Compound & Space group & Functional & N(E$_F$) with SOC [per eV per atom] \\
\hline
Sr2CaPdPt6B2 & R-3m & DFT (r2SCAN) & 0.20 \\
strontium nickel rhodium antimonide SrNiRhSb$_2$ & P4/nmm & DFT (r2SCAN) & 0.54 \\
Tl$_2$MnSb$_2$Se$_6$ & C2/m & r²SCAN+rVV10 & 0.44 \\
cesium silver scandium telluride CsAgScTe$_3$ & P2$_1$/m & r²SCAN+rVV10 & 0.31 \\